{"formula": "GaY4SbS9", "sg": "Aea2", "case": "Mössbauer signal from 121Sb nuclei", "xc": "r2SCAN meta-GGA", "isomer shift against InSb (Sb) [mm/s]": -4.58, "quadrupole coupling (Sb) [mm/s]": 11.25, "field gradient Vzz (Sb) [×10²¹ V/m²]": -25.7, "field gradient's asymmetry (Sb)": 0.65}